Simulation summary

## Na2GaAlO4 (space group I-4, #82)
mBEEF results
computed lowest direct band-gap energy E_dir: 4.534 eV

## Ga5Sb3Se3 (space group Pmm2)
LDA results
volume per atom: 27 Å³/atom

## Zn2SiGeSe6 (space group R3, #146), +1.5% uniaxial strain along [0001]
HSE06+D3(BJ) results
computed energy band gap: 1.0 eV

## SrHgSn (space group P63mc, #186), -2% uniaxial strain along [0001]
r2SCAN results
unit-cell edge length a: 4.951 Å
cell length c: 8.190 Å
crystallographic density Dx: 7.772 g/cm³
average nearest-neighbor distance ⟨dNN⟩: 3.059 Å
shortest Sr–X distance (X in the first shell): 3.298 Å
longest Sr–neighbour distance in the first coordination sphere: 4.095 Å

## Hf3ZrC2N2 (space group P-6m2, #187)
HSE06 results
volume per atom: 12 Å³/atom

## B3N2P (space group Imm2, #44), +1.2% biaxial strain in the (100) plane
r²SCANh results
computed lowest direct band-gap energy E_dir: 1.330 eV

## BaPdZn2 (space group R-3m, #166), +1.2% biaxial strain in the (0001) plane
PBEsol results
remark: without LO-TO splitting
top zone-centre optical mode: 172 cm⁻¹

## Sn3Ge2Si3 (space group P3m1, #156)
SCAN+rVV10 results
N(E) within ~0.2 eV of EF: 0.157 states/eV per atom

## Ga2TeS (space group P63mc), at 1 GPa
HSE06+D3 results
volume per atom: 26 Å³/atom

## zircon-type LuPO4 (space group I41/amd, #141), +3% uniaxial strain along [001]
HSE06 results
computed lowest direct band-gap energy E_dir: 7.841 eV
measured: unstrained LuPO4 (I41/amd): band gap 8.27 eV (approximate)

## CsRbHOCl (space group P1), -0.75% biaxial strain in the (001) plane
GAM results
total energy per atom referenced to zero strain: 0.646 meV per atom
direction-averaged in-plane stress σip (positive for tension): -0.272 GPa

## Zr4CO3 (space group P2/m, #10), on the lattice of Zr4CN3
HSE06 results
N(E) within ~0.2 eV of EF: 0.249 states/eV per atom

## Hf5C (space group R-3m, #166)
rev-vdW-DF2 results
enthalpy of formation: -0.4 eV per atom

## In3Ga2P2Sb3 (space group C2), -0.8% biaxial strain in the (010) plane
PBEsol results
lowest ω_opt(Γ) (< 0 if imaginary): 56.56 cm⁻¹

## Ir4S3OCl4 (space group P3m1, #156)
r²SCAN+D3(BJ) results
remark: doubtful: the cell and its end members may not have kept one structure
ΔH_mix relative to IrSCl (P3m1) and IrOCl (P3m1): 8.549 meV per atom

## TiFeO3 (space group Amm2, #38)
PBEsol results
polycrystalline longitudinal elastic wave velocity vl: 7.288 km/s
isotropic aggregate VS: 3.321 km/s
Debye temperature from elastic constants: 495.4 K

## Na2CaPbCl6 (space group R3, #146)
PBEsol+D3(BJ) results
mean electronic dielectric constant ε∞: 3.110
isotropically averaged refractive index n(λ → ∞): 1.764
birefringence (ne − no): -0.006

## KTl2TaO4 (space group Cm, #8)
PBEsol results
harmonic mean of the directional hole effective masses: 1.246 m_e
Hill shear modulus: 7.60 GPa
polycrystalline Young's modulus (Hill): 20.41 GPa
polycrystalline Poisson's ratio ν (Hill average): 0.342
polycrystalline longitudinal elastic wave velocity vl: 2.150 km/s

## Sr2PtH4 (space group I4/mmm, #139), +2% biaxial strain in the (001) plane
vdW-DF3-opt1 results
lowest ω_opt(Γ) (< 0 if imaginary): 82.73 cm⁻¹

## Hg2Al (space group P63mc, #186)
LDA results
volume per atom: 21 Å³/atom

## Ta2Ru (space group I4/mmm, #139)
r2SCAN results
Debye temperature from elastic constants: 304.8 K

## TiWAl (space group Cmcm, #63)
r2SCAN results
computed energy band gap: 0.0 eV

## Sr2Au (space group Fm-3m, #225), on the lattice of Sr2Ir
MS2 results
N(E) within ~0.2 eV of EF: 1.009 states/eV per atom
⟨vF⟩: 3.882 10⁵ m/s

## Ti4TaRu3Al2 (space group P4mm, #99)
MACE-MPA-0 (machine-learned potential) results
bulk modulus K: 154 GPa